First-principles data

With r²SCAN, we obtain for the (110) surface of chalcopyrite AgInSe2 (space group I-42d) (6.4 Å film) a CBM depth below vacuum of 4.2 eV.
Calculations on a rhombohedral Mg2Pt3O8(0001) slab (space group R-3m) (d_slab = 4.8 Å) with GGA-PBEsol yield a CBM depth below vacuum of 2.8 eV.
With rVV10, we obtain for a sheet of 3R-MoSSe (space group R3m) (2 layers) (remark: doubtful) a CBM depth below vacuum of 3.8 eV.
Calculations on a monoclinic AlGa5As6(010) slab (space group Cm) (d_slab = 12.2 Å) with r²SCAN yield a CBM depth below vacuum of 4.0 eV.